{"compound": "C4H16Mn2N2O14P2", "space_group": "P2_1/c", "method": "r2SCAN+U+rVV10", "gap slope with pressure [meV/GPa]": -73.5, "calculated gap slope with log volume [eV]": 2.53, "calculated least direct gap slope with log volume [eV]": 2.55, "log moment slope with log volume": 0.01, "hydrostatic bulk modulus [GPa]": 34.4}
{"compound": "Cs2AgHgCl6", "space_group": "I4/mmm", "method": "r2SCAN+rVV10", "gap slope with pressure [meV/GPa]": -205, "calculated gap slope with log volume [eV]": 4.47, "calculated least direct gap slope with log volume [eV]": 2.49, "log moment slope with log volume": 3.39, "hydrostatic bulk modulus [GPa]": 21.7}
{"compound": "C14H14ClN", "space_group": "P-1", "method": "r2SCAN+rVV10", "gap slope with pressure [meV/GPa]": -98.9, "calculated gap slope with log volume [eV]": 1.15, "calculated least direct gap slope with log volume [eV]": 0.94, "hydrostatic bulk modulus [GPa]": 11.6}
{"compound": "Ir2BiO6", "space_group": "P-31m", "method": "r²SCAN", "gap slope with pressure [meV/GPa]": -28.5, "calculated gap slope with log volume [eV]": 3.83, "log moment slope with log volume": 0.89, "hydrostatic bulk modulus [GPa]": 134}
{"compound": "ZnTeO4", "space_group": "Pnc2", "method": "r²SCAN", "gap slope with pressure [meV/GPa]": 26.7, "calculated gap slope with log volume [eV]": -4.33, "calculated least direct gap slope with log volume [eV]": -4.33, "hydrostatic bulk modulus [GPa]": 162}
{"compound": "monoclinic Cu2SiS3", "method": "r²SCAN", "gap slope with pressure [meV/GPa]": 64.8, "calculated gap slope with log volume [eV]": -5.74, "calculated least direct gap slope with log volume [eV]": -5.74, "hydrostatic bulk modulus [GPa]": 88.6}
{"compound": "Ca5CuO6", "space_group": "C2/m", "method": "r²SCAN", "gap slope with pressure [meV/GPa]": -3.3, "calculated gap slope with log volume [eV]": 0.38, "calculated least direct gap slope with log volume [eV]": 0.50, "log moment slope with log volume": 0.05, "hydrostatic bulk modulus [GPa]": 117}
{"compound": "Sc2ZnSe4 spinel", "method": "r²SCAN", "gap slope with pressure [meV/GPa]": -26.7, "calculated gap slope with log volume [eV]": 1.83, "calculated least direct gap slope with log volume [eV]": 1.83, "hydrostatic bulk modulus [GPa]": 68.6}
{"compound": "vanadium pentoxide", "space_group": "Pbam", "experiment": "V2O5 (Pmmn): bulk modulus 50 GPa", "method": "r²SCAN", "gap slope with pressure [meV/GPa]": 17.3, "calculated gap slope with log volume [eV]": -0.46, "hydrostatic bulk modulus [GPa]": 26.9}
{"compound": "C14H28CoN2O12", "space_group": "P-1", "method": "r2SCAN+U+rVV10", "gap slope with pressure [meV/GPa]": -104, "calculated gap slope with log volume [eV]": 1.92, "calculated least direct gap slope with log volume [eV]": 1.75, "log moment slope with log volume": 0.00, "hydrostatic bulk modulus [GPa]": 18.4}
{"compound": "Cu3Er2CsS5", "space_group": "Cmcm", "method": "r²SCAN", "remark": "4f levels left out", "gap slope with pressure [meV/GPa]": -8.9, "calculated gap slope with log volume [eV]": 0.52, "calculated least direct gap slope with log volume [eV]": 0.52, "hydrostatic bulk modulus [GPa]": 58.3}
{"compound": "Au3Sb2F18", "space_group": "P2_1/c", "method": "r2SCAN+rVV10", "gap slope with pressure [meV/GPa]": 13.7, "calculated gap slope with log volume [eV]": -0.39, "calculated least direct gap slope with log volume [eV]": -0.42, "hydrostatic bulk modulus [GPa]": 28.8}
{"compound": "CrLiRbO4", "space_group": "P6_3", "method": "r²SCAN", "gap slope with pressure [meV/GPa]": 9.5, "calculated gap slope with log volume [eV]": -0.31, "calculated least direct gap slope with log volume [eV]": -0.36, "hydrostatic bulk modulus [GPa]": 32.2}
{"compound": "GaCrMoO6", "space_group": "P42nm", "method": "r2SCAN+U", "gap slope with pressure [meV/GPa]": -9.2, "calculated gap slope with log volume [eV]": 2.03, "calculated least direct gap slope with log volume [eV]": 2.03, "log moment slope with log volume": 0.24, "hydrostatic bulk modulus [GPa]": 221}
{"compound": "Ga27As26N", "space_group": "F-43m", "method": "r²SCAN", "gap slope with pressure [meV/GPa]": 40.2, "calculated gap slope with log volume [eV]": -2.98, "hydrostatic bulk modulus [GPa]": 74.1}
{"compound": "ScYBa2Te5", "space_group": "Cmc2_1", "method": "r2SCAN+rVV10", "gap slope with pressure [meV/GPa]": -91.1, "calculated gap slope with log volume [eV]": 3.23, "calculated least direct gap slope with log volume [eV]": 2.77, "hydrostatic bulk modulus [GPa]": 35.4}